NbKS₃ in No. 148; MACE-MPA-0 (machine-learned potential) (remark: without LO-TO splitting); top optical phonon 356 cm-1
AuNb in No. 11; HSE06 (remark: without LO-TO splitting); top optical phonon 247 cm-1